## amorphous Al2O3 with 7.2 OH per nm², surface Al atom (bonded to 4 O, and to O of the adsorbate; 1.7 Å below the adsorbate-free surface's top heavy atom) beside intact adsorbed AlMe2(OiPr), coverage 0.90 per nm²
HSE06 ΔSCF on r2SCAN+rVV10 geometries results
remark: its lab check passed, but had no case like this; one small patch, and a learned potential made the glass; the surface is metastable, as it has a lower form; its calibration, in a metal, may not carry over; a bond of the surface opens
Al 2p3/2 core-level binding energy (CLBE, from the surface's pre-adsorption vacuum level, aligned to one measured peak): 79.76 eV